1. ZrNiRhIr (space group No. 47): r²SCAN electric field gradient Vzz at Ir -11.4 ×10²¹ V/m², Ir-site field-gradient asymmetry parameter 0.75
2. K₂NaHgCl₅ (space group No. 36): r²SCAN+rVV10 electric field gradient Vzz at Hg -15.2 ×10²¹ V/m², Hg-site field-gradient asymmetry parameter 0.61
3. Ni2RhPt (space group P4/mmm): r²SCAN electric field gradient Vzz at Rh -0.56 ×10²¹ V/m²
4. Sr₂PtSi₃ (space group No. 69): r²SCAN electric field gradient Vzz at Pt 40.1 ×10²¹ V/m², Pt-site field-gradient asymmetry parameter 0.01
5. Ir₃PtCu₂B₃ (space group No. 38): r²SCAN electric field gradient Vzz at Pt -2.56 ×10²¹ V/m², Pt-site field-gradient asymmetry parameter 0.92
6. Mg₂AuGa₂ (space group No. 12): r²SCAN electric field gradient Vzz at Au -13.7 ×10²¹ V/m², Au-site field-gradient asymmetry parameter 0.47, magnitude of CQ(Au) 181 MHz, frequency of the uppermost Au NQR line 93.8 MHz
7. LiHgNpO₅ (space group No. 15): r²SCAN electric field gradient Vzz at Hg -60.4 ×10²¹ V/m², Hg-site field-gradient asymmetry parameter 0.29
8. K₄Os₂OCl₁₀ (space group No. 139): r²SCAN+rVV10 electric field gradient Vzz at Os 5.58 ×10²¹ V/m², Os-site field-gradient asymmetry parameter 0.00, magnitude of CQ(Os) 116 MHz, frequency of the uppermost Os NQR line 58.1 MHz, electric field gradient Vzz at O -0.45 ×10²¹ V/m²
9. Y2ZrIr2 (space group Immm): r²SCAN electric field gradient Vzz at Ir 17.5 ×10²¹ V/m², Ir-site field-gradient asymmetry parameter 0.39, magnitude of CQ(Ir) 346 MHz, frequency of the uppermost Ir NQR line 177 MHz
10. CoRh₄Pt (space group No. 123): r²SCAN electric field gradient Vzz at Pt 2.41 ×10²¹ V/m², Pt-site field-gradient asymmetry parameter 0.00
11. La₂PtCu₃Ga₄ (space group No. 115): r²SCAN electric field gradient Vzz at Pt -2.32 ×10²¹ V/m², Pt-site field-gradient asymmetry parameter 0.00
12. La₃Pt₂ (space group No. 148): r²SCAN electric field gradient Vzz at Pt -19.2 ×10²¹ V/m², Pt-site field-gradient asymmetry parameter 0.38
13. CsAu₃S₂ (space group No. 164): r²SCAN+rVV10 electric field gradient Vzz at Au -47.0 ×10²¹ V/m², Au-site field-gradient asymmetry parameter 0.14
14. Ti2AuC (space group Cmcm): r²SCAN electric field gradient Vzz at Au 18.9 ×10²¹ V/m², Au-site field-gradient asymmetry parameter 0.02, magnitude of CQ(Au) 249 MHz, frequency of the uppermost Au NQR line 125 MHz
15. La₈Ni₂Ir (space group No. 12): r²SCAN electric field gradient Vzz at Ir -22.8 ×10²¹ V/m², Ir-site field-gradient asymmetry parameter 0.28
16. Au2ZnAl (space group C2/m): r²SCAN electric field gradient Vzz at Au 2.48 ×10²¹ V/m², Au-site field-gradient asymmetry parameter 0.97, magnitude of CQ(Au) 32.8 MHz, frequency of the uppermost Au NQR line 18.8 MHz
17. ordered IrSn₀.₅Ge₀.₅ (space group No. 59): r²SCAN electric field gradient Vzz at Ir -25.1 ×10²¹ V/m², Ir-site field-gradient asymmetry parameter 0.24, magnitude of CQ(Ir) 495 MHz, frequency of the uppermost Ir NQR line 250 MHz
18. CsBaHgBr5 (space group C2/c): r²SCAN+rVV10 electric field gradient Vzz at Hg -9.71 ×10²¹ V/m², Hg-site field-gradient asymmetry parameter 0.42, magnitude of CQ(Hg) 90.9 MHz, frequency of the uppermost Hg NQR line 46.8 MHz
19. V₄Ir₂CN (space group No. 164): r²SCAN electric field gradient Vzz at Ir -15.0 ×10²¹ V/m², Ir-site field-gradient asymmetry parameter 0.00, magnitude of CQ(Ir) 295 MHz, frequency of the uppermost Ir NQR line 148 MHz
20. Ba₂IrPtAl₄ (space group No. 38): r²SCAN electric field gradient Vzz at Ir 26.8 ×10²¹ V/m², Ir-site field-gradient asymmetry parameter 0.07, magnitude of CQ(Ir) 529 MHz, frequency of the uppermost Ir NQR line 265 MHz, electric field gradient Vzz at Pt 23.0 ×10²¹ V/m², Pt-site field-gradient asymmetry parameter 0.29
21. BaPt₂Ga₃ (space group No. 63): r²SCAN electric field gradient Vzz at Pt -10.6 ×10²¹ V/m², Pt-site field-gradient asymmetry parameter 0.21
22. OsB2 (space group P63/mmc): r²SCAN electric field gradient Vzz at Os -22.8 ×10²¹ V/m², Os-site field-gradient asymmetry parameter 0.00, magnitude of CQ(Os) 473 MHz, frequency of the uppermost Os NQR line 237 MHz
23. CrIrSbO₆ (space group No. 102): r²SCAN+U electric field gradient Vzz at Ir -28.3 ×10²¹ V/m², Ir-site field-gradient asymmetry parameter 0.65
24. Sr₂IrAl (space group No. 160): r²SCAN+rVV10 electric field gradient Vzz at Ir 8.83 ×10²¹ V/m², Ir-site field-gradient asymmetry parameter 0.00, magnitude of CQ(Ir) 174 MHz, frequency of the uppermost Ir NQR line 87.1 MHz